DFT results

## CsPrMo2O8 (space group Pccm, No. 49)
DFT (r2SCAN) results
mean Bader charge (Cs): 0.92 e
mean Bader charge (Pr): 2.33 e
mean Bader charge (Mo): 2.73 e
mean Bader charge (O): -1.09 e

## Na2LiSc3Se6 (space group C2/m, No. 12)
DFT (r2SCAN) results
field gradient Vzz (Na): -0.152 ×10²¹ V/m²
field gradient's asymmetry (Na): 0.04
quadrupole coupling size (Na): 0.382 MHz
highest NQR line (Na): 0.191 MHz
field gradient Vzz (Li): -0.018 ×10²¹ V/m²
field gradient's asymmetry (Li): 0.17

## CuP2TeO8 (space group P21/m, No. 11)
DFT (r2SCAN) results
mean electron effective mass: 8.90 electron masses

## Ruddlesden–Popper Cs2SnI2Cl2
r²SCAN+rVV10 shifted to the HSE06 gap results
computed onset above band gap: 0.00 eV
onset of direct absorption at 10 per μm: 3.08 eV
direct absorption at 589 nm: 5.4 per μm
efficiency of an ideal solar cell 0.5 μm thick by direct absorption: 22.2 %

## Ba3MgIn2 (space group P4/mmm, No. 123)
DFT (r2SCAN) results
states at the Fermi level: 0.82 per eV per atom

## C10H12Br4N2Pb (space group C2/m, No. 12)
r²SCAN+rVV10 results
bulk over shear modulus: 3.45
longitudinal sound speed: 2.96 km/s
transverse sound speed: 1.35 km/s
mean sound speed: 1.53 km/s
Debye temperature: 193 K
minimum lattice thermal conductivity: 0.57 W/(m K)

## LaNiPdZn (space group R3m, No. 160)
DFT (r2SCAN) results
field gradient Vzz (La): -10.0 ×10²¹ V/m²
field gradient's asymmetry (La): 0.00
quadrupole coupling size (La): 49.9 MHz
highest NQR line (La): 10.7 MHz
field gradient Vzz (Ni): 3.49 ×10²¹ V/m²
field gradient's asymmetry (Ni): 0.00

## Ni2FeGeO6 (space group P1, No. 1)
r²SCAN+U results
mean spins with what they induce (Fe): 5 μB

## Mg10FeO11 (space group P-1, No. 2)
hybrid DFT (HSE06) results
sizes of the largest moments within atomic spheres (Fe): 3.45 μB

## HgSc(CO3)2 (space group P-1, No. 2)
DFT (r2SCAN) results
distance to the next valence band: 0.28 eV

## Y4Mg3Ni2 (space group P2/m, No. 10)
DFT (r2SCAN) results
resistivity times mean free path along worst axis: 42.3 ×10⁻¹⁶ Ω m²

## AgPdF4 (space group C2/c, No. 15)
hybrid DFT (HSE06) results
computed band gap: 2.01 eV